First-principles data

When a freestanding ZrO<sub>2</sub> membrane with (101) faces and 8 cation layers, derived from the polar oIII polymorph (Pca2_1) (c is the polar axis, positive surface N-doped and negative surface F-doped, each on 1 of its O sites per 37 Å² cell) is calculated with r2SCAN+rVV10 (remark: not checked against measurements), the average bond distance in metal layer 1 counting from the positively polarised surface is 2.084 Å, the average bond distance in metal layer 2 counting from the positively polarised surface is 2.144 Å, the average bond distance in metal layer 3 counting from the positively polarised surface is 2.152 Å, the average bond distance in metal layer 4 counting from the positively polarised surface is 2.144 Å, the average bond distance in metal layer 5 counting from the positively polarised surface is 2.143 Å and the average bond distance in metal layer 6 counting from the positively polarised surface is 2.146 Å.
We ran r2SCAN+rVV10 on a freestanding HfO<sub>2</sub> membrane with (100) faces and 6 cation layers, derived from the polar oIII polymorph (Pca2_1) (polar axis along c, 2 HF adsorbed on each surface per 25 Å² cell) (remark: not checked against measurements) and found that its mean bond length in cation plane 1 from each surface, averaged over both sides is 2.106 Å, its mean bond length in cation plane 2 from each surface, averaged over both sides is 2.132 Å and its mean bond length in cation plane 3 from each surface, averaged over both sides is 2.131 Å.